Calculated properties

r²SCAN molecular dynamics run on initially bare TiN(100), then modified (N replaced by 3 F: 5.6 per nm²), recoil ejection of F from the surface, PKA: F with 1 F–Ti bond to the surface, depth from topmost atom: 0.02 Å, direction: outward normal, cell: 0.71 nm², temperature: 0 K (remark: not checked against measurements) finished: estimated residual outward kinetic energy of F after escape, for a recoil energy of 8.981 eV = 1.15 eV
r²SCAN+rVV10 run on layered hexagonal (held flat) AlN with La on 16.7% of the cation sites, clamped to the wurtzite phase's (0001) plane at +1% biaxial strain, one quasi-random Al40La8N48 cell finished: effective number of nearest neighbors of Al = 3.5, average bond distance of Al to its bonded neighbors = 1.865 Å, effective number of nearest neighbors of La = 4.0, average bond distance of La to its bonded neighbors = 2.324 Å, effective number of nearest neighbors of N = 3.0, average bond distance of N to its bonded neighbors = 1.864 Å